[DFT-r2SCAN] Mn diffusion along the Σ9 (111)/(-1-15)[1-10] asymmetric tilt grain boundary in fcc Cu (remark: this method missed its lab check): energy of the substitutional Mn above the most stable state of Mn there = 0.00 eV
[RPBE] Mn diffusion in bulk hcp Ru (remark: the same calculation in r2SCAN missed its lab check): energy of the substitutional Mn above the most stable state of Mn there = 0.00 eV, energy of the pair of substitutional Mn and a vacancy on Ru sites above the most stable state of Mn there = 2.65 eV